{"formula": "Ti2CuAl3", "sg": "R-3m", "case": "neutral Cu vacancy, 48-atom cell", "xc": "BEEF-vdW", "electronic DOS in a window of about ±0.4 eV centered on the Fermi energy [states/eV per atom]": 0.926}
{"formula": "Hf3FePt12", "sg": "P4/mmm", "xc": "optPBE-vdW", "electronic DOS in a window of about ±0.4 eV centered on the Fermi energy [states/eV per atom]": 0.533, "spin polarization P close to the Fermi level [%]": -29.32, "largest on-site spin moment [Bohr magnetons]": 3.354}
{"formula": "Pd2Si", "sg": "P31m", "case": "Ca incorporated on the Pd sublattice (CaPd) (4-fold site), 1 out of 18", "xc": "r2SCAN-L", "electronic DOS in a window of about ±0.4 eV centered on the Fermi energy [states/eV per atom]": 0.274}
{"formula": "Nb2Rh3Ni3", "sg": "Pmmm", "xc": "GGA-PBEsol", "electronic DOS in a window of about ±0.4 eV centered on the Fermi energy [states/eV per atom]": 0.625}